Simulation summary

Within HSE06 on r²SCAN geometries, an In atom (bonded to 6 O at 2.09 to 2.33 Å) in amorphous InGaZnO4 of low density (5.24 g/cm³) (defect-free, quenched sample 6) (remark: such values missed their lab check, which had only other elements; a learned potential made the glass) is found to have a quadrupole coupling constant C_Q of ¹¹⁵In of -200 MHz.